Q: What does r2SCAN give for Al/V co-substituted HfO₂ (monoclinic, P21/c) with cation fractions of 6.25% and 6.25%, respectively (no applied stress, one SQS realization with cell contents Hf₂₈Al₂V₂O₆₄) (remark: not checked against measurements)?
A: The average ion-clamped dielectric constant ε∞ is 4.70.